Computed values

- an O vacancy near the interface of SiO2 on 4H-SiC(1-100), 4.6 Å into the amorphous SiO2 from interface 2, at a site bonded to 2 Si: HISS (remark: one site in one model; shallow levels aren't counted) lowest-formation-energy charge state with the Fermi level at the valence band edge of 4H-SiC 2 e, thermodynamically stable charge state with the Fermi level at the 4H-SiC CBM 0.00 e